Computed values

Fe4CoGe (space group P4/mmm)
functional: DFT (r2SCAN)
formation energy from the elements: 0.0 eV/atom

YScAl (space group Cmcm)
functional: DFT (r2SCAN)
formation energy from the elements: -0.3 eV/atom

Y3HgTe2 (space group Immm)
functional: r²SCAN+rVV10
formation energy from the elements: -1.3 eV/atom

PbY2Te4 (space group Pnma)
functional: hybrid DFT (HSE06)
formation energy from the elements: -1.3 eV/atom

ordered Mg0.5Zn0.5O (space group P3m1)
functional: DFT (r2SCAN)
formation energy from the elements: -2.3 eV/atom

AgGa2AsSe2 (space group I-4m2)
functional: r²SCAN+rVV10
formation energy from the elements: -0.5 eV/atom

Ta3Te2 (space group I4/mmm)
functional: vdW-DF3-opt2
formation energy from the elements: -0.2 eV/atom

Sc2GeS4 (space group Pnma)
functional: hybrid DFT (HSE06)
formation energy from the elements: -1.5 eV/atom

FeAl2O4 (space group Fd-3m)
functional: DFT (r2SCAN)
formation energy from the elements: -2.7 eV/atom
experiment: formation enthalpy = -470 kcal/mol (298 K)

GdCo3B2 (space group P6/mmm)
functional: DFT (r2SCAN)
formation energy from the elements: -0.4 eV/atom

Zr6In2N (space group Fm-3m)
functional: DFT (r2SCAN)
formation energy from the elements: -0.6 eV/atom

Ag2MgSnTe4 (space group I-42m)
functional: r²SCAN+rVV10
formation energy from the elements: -0.3 eV/atom